Computed values

[HSE06 hybrid DFT] RbCoTeO₆ in P312: max abs(m) in Co atomic spheres = 1.70 μ_B